Ca2PdAl3 (P63/mmc) by PBEsol -> volume 19.7 Å³ per atom
ZnPSeS$_2$, neutral selenium-on-sulfur antisite defect ($\mathrm{Se_{S}}$) in a sheet, 30-atom cell, from the pure elements by r2SCAN -> formation energy 0.30 eV
MoTi$_2$Al$_3$ (Pm) by PET-MAD-S 1.6 (machine-learned potential) (remark: doubtful: it relaxed to a cell whose proportions differ from the given one's by over 8%) -> volume 15.7 Å³ per atom
TiAuIn$_2$ (P4/mmm), lead-for-indium substitution ($\mathrm{Pb_{In}}$), 1 in 16 by HISS -> density of states within about 0.4 eV of the Fermi level 0.427 states/eV per atom